DFT results

We ran DFT-HSE06 on SnPt2O6 [C2/m] and found that its calculated direct band gap is 3.51 eV, its calculated SOC-corrected band gap is 3.29 eV and its calculated E_g^dir (with SOC) is 3.52 eV. When GaY4C2S [P-6m2] is calculated with DFT-r2SCAN, the σ_abs/V for a small spherical nanoparticle in water at λ = 400–700 nm is 21 μm²/μm³ and the σ_abs/V for a small spherical nanoparticle in water at λ = 700–1350 nm is 6.1 μm²/μm³. When NbIn2Cl6 [P2_1/c] is calculated with r2SCAN+rVV10, the formation energy per atom is -1.36 eV per atom. When Ga7Ag3Mg [P3m1] is calculated with DFT-r2SCAN, the cell volume per atom is 18.1 Å3/atom. We ran r2SCAN+rVV10 on GaCuI4 [I-4] and found that its mean Cu Bader volume is 16.6 Å^3, its mean Ga Bader volume is 15.6 Å^3 and its mean I Bader volume is 44.8 Å^3. When Sr3Mg7Zn4 [C2/m] is calculated with DFT-r2SCAN, the calculated bandgap is 0.00 eV. We ran r2SCAN+rVV10 shifted to the HSE06 gap on K2BaCaSb2 [Pmc21] and found that its index of refraction for a-polarized light (589 nm) is 3.43, its refractive index n_b at 589 nm is 3.29 and its refractive index along the c axis at 589 nm is 3.36. When Sn4BaTe5 [Immm] is calculated with r2SCAN+rVV10, the occupied Te 5s band centre relative to the VBM is -11.19 eV, the Te 5p electron count per atom (filled states) is 4.6 and the occupied Te 5p band centre relative to the VBM is -2.56 eV. We ran r2SCAN+rVV10 on ErSm2K3S6 [C2/m] and found that its electron DOS effective mass is 1.4 mₑ, its conduction-band effective DOS at room temperature is 4.1e+19 per cm³, its energy difference between the first and second conduction bands is 0.46 eV, its hole effective mass m_h* is 0.89 mₑ, its effective hole mass for density of states calculations is 1.7 mₑ and its 300 K effective density of valence-band states N_V is 5.3e+19 per cm³. We ran DFT-r2SCAN on Ga3Zn4Ba2Si [P-4m2] and found that its ρλ along the worst axis is 31.4 ×10⁻¹⁶ Ω m². We ran DFT-r2SCAN on Ni9Zr2Ge [P4/mmm] and found that its hyperbolic bandwidth is 0.00 eV and its mean imaginary dielectric constant ε₂ due to interband transitions at wavelengths of 800 to 2500 nm is 42. We ran DFT-r2SCAN on Sr2ZrPd3As4 [P-4m2] and found that its Sr-4d N(E_F) per eV per Sr atom is 0.20, its Zr-4d N(E_F) per eV per Zr atom is 1.30, its Pd-4d N(E_F) per eV per Pd atom is 0.20, its As-4s N(E_F) per eV per As atom is 0.029 and its As-4p N(E_F) per eV per As atom is 0.19.